{"compound": "rhombohedral Ga2AlB5N8", "space_group": "R3m", "method": "AM05", "calculated widest gap near the Fermi level [eV]": 1.900, "calculated gap between filled and empty levels [eV]": 1.900}
{"compound": "rhombohedral Sr3Sc4O9", "space_group": "R3", "system": "K_Sr (site 3 of 3), 1/6 substitution", "method": "r2SCAN+D3(BJ)-ATM", "calculated widest gap near the Fermi level [eV]": 3.756, "calculated gap between filled and empty levels [eV]": 0.000}
{"compound": "hexagonal RuRh3", "space_group": "P63/mmc", "method": "HISS", "density of states within about 0.2 eV of the Fermi level [states/eV per atom]": 1.106}
{"compound": "orthorhombic RhCo2Ni3Al6", "space_group": "Amm2", "system": "Ga_Co (site 2 of 2), 1/4 substitution", "method": "HSE06", "remark": "doubtful", "substitution energy [eV]": 0.23}
{"compound": "triclinic CaScMg4Cu4", "space_group": "P-1", "method": "MACE-MPA-0 (machine-learned potential)", "volume [Å³/atom]": 20.2}
{"compound": "orthorhombic Cs2AgCl", "space_group": "Cmcm", "method": "AM05", "remark": "doubtful: it includes the strain energy of another functional's geometry", "energy of formation [eV/atom]": -1.06}
{"compound": "(110) tetragonal RhSn4 surface", "space_group": "I41/acd", "system": "6.6 Å thick film", "method": "r2SCAN", "work function [eV]": 4.43}
{"compound": "trigonal MgZn5SeTe5", "space_group": "P3m1", "system": "Sb_Mg, 1/4 substitution", "method": "SevenNet-l3i5 (machine-learned potential)", "substitution energy [eV]": 2.68}